| crystal | space group | case | theory | result |
|---|---|---|---|---|
| BaPt4Cd | F-43m | biaxially strained by -1% in the (001) plane | GGA-PBEsol | volume 18.9 Å³/atom |
| ScIn2S4Br | C2/m | on the lattice of ScBi2S4Br | PET-MAD-S 1.6 (machine-learned potential) | minimum optical phonon frequency ω_min at the Γ point (imaginary modes negative) -112.1 cm-1 |